Computed values

Sr2NiTeO6 (space group Fm-3m) / r2SCAN meta-GGA / energy of formation: -2.13 eV/atom
Ir2LuTe4I3 (space group P-1, No. 2) / HSE06 hybrid DFT / computed band gap: 1.02 eV